DFT results

Task: estimate the r2SCAN+rVV10 result for the band of the bend of OH bonded to Hf (the lower in wavenumber of 2 such; one mode per cell) at the reacting site after the step O-Hf(C5H5)(OH)2* + H2O → O-Hf(OH)3* + CpH (earlier: HfCp(NMe2)3 binds at O-H and loses NMe2 as HNMe2, then H2O replaces the grafted group's NMe2 with OH, releasing HNMe2 (twice)) on (101)-oriented alpha-cristobalite SiO₂ with 4.9 Q3 Si-OH surface sites per nm² (1.6 nm² cell) (remark: not checked against measurements; the product may have lower forms).
Answer: infrared intensity (per cell, field normal to the surface) 11 km/mol